Calculations on Al2 Mo1 Ru3 (P4/mmm) (at the lattice parameters of MoRu$_{3}$Si$_{2}$) with DFT (r2SCAN) yield a mean distance to the nearest neighbour of 2.556 Å and a mean distance from the Al site to its 8 nearest neighbours of 2.544 Å.
With hybrid DFT (HSE06), we obtain for Al1 Se1 Sn1 (P4/nmm) a volume of 23.9 Å³ per atom.
With PBEsol+D3(BJ), we obtain for Cd4SSeTe2 (P-42m) (remark: doubtful: it includes the strain energy of another functional's geometry) an energy of formation of -0.38 eV per atom.
With DFT-PBEsol, we obtain for Ga2AlPAs2 (I-4m2) (remark: without LO-TO splitting) a top optical phonon of 387 cm⁻¹.
Calculations on Ag1 S1 Se1 Y1 (R3m) with DFT-PBEsol yield a static permittivity of 24.6.
Calculations on wurtz-kesterite Ag$_{2}$ZnSiS$_{4}$ (+3% biaxial (010) strain at constant perpendicular cell length) with DFT (r2SCAN) yield an energy relative to the unstrained cell of 16.70 meV/atom and a mean in-plane stress, positive in tension of 3.939 GPa.
Calculations on ecandrewsite (zinc metatitanate) (+0.75% [0001] uniaxial strain) with r²SCAN+D3(BJ)-ATM yield a volume of 10.3 Å³ per atom.
With DFT-PBEsol, we obtain for Mg2InAl3O8 (R-3m) a shear modulus (Hill average) of 86.44 GPa, a Young's modulus (Hill average) of 222.1 GPa, an elastic constant C11 of 301.1 GPa, an elastic constant C12 of 108.9 GPa and an elastic constant C13 of 93.36 GPa.